DFT results

When the H_i× defect in Hf2S3Se (P2_1/m) (24-atom simulation cell, with respect to the elemental phases) is calculated with r2SCAN+D3(BJ)-ATM, the formation enthalpy is 0.97 eV. When the V_Te× defect (site 2 of 2) in Cd3S2Te (Cm) (36-atom simulation cell, with respect to the elemental phases) is calculated with OFR2 (remark: doubtful: it includes the strain energy of another functional's geometry), the formation enthalpy is 2.42 eV.